compound	symmetry	system	method	nearest-neighbour O–Si distance, charge state 0 [Å]	displacement of O from the lattice site in charge state 0 [Å]	nearest-neighbour O–Si distance, charge state -1 [Å]	displacement of O from the lattice site in charge state -1 [Å]
diamond cubic Si	Fd-3m	O on Si's site	DD-RSH-CAM	1.68	0.85	1.67	1.19